We ran DFT-HSE06 on Sc on Si's site next to vanadium (V, which isn't a vacancy) on Si's site in 4H-SiC (space group P63mc) and found that its net magnetic moment of the defect with charge +1 is 1 μ_B, its net magnetic moment of the defect with charge 0 is 0 μ_B, its net magnetic moment of the defect with charge -1 is 1 μ_B and its net magnetic moment of the defect with charge -2 is 2 μ_B.